DFT results

cubic diamond (C), Be_C–Al_C complex, charge +1, spin 1, about C3v symmetry, nucleus: C with 4 C at 1.50 to 1.55 Å, 1.5 Å from the atom with the most spin, mean of 3 alike | PBEsol on HSE06 geometries | isotropic ¹³C hyperfine coupling constant -3.83 MHz | ¹³C anisotropic hyperfine parameter b (A∥ = a + 2b) 0.81 MHz | net unpaired spin inside the atomic Voronoi polyhedron 0.008 electrons
4H-SiC (P6_3mc, hexagonal), point defect Ag_Si, 4H polytype, charge 0, spin 3/2, on the hexagonal site of Si, about C3v symmetry, nucleus: C with 3 Si at 1.85 Å and 1 Ag at 2.15 Å, 2.15 Å from the atom with the most spin, mean of 4 alike | DD-PBE0 on HSE06 geometries | isotropic ¹³C hyperfine coupling constant 12.9 MHz | ¹³C anisotropic hyperfine parameter b (A∥ = a + 2b) 12.4 MHz | net unpaired spin inside the atomic Voronoi polyhedron 0.425 electrons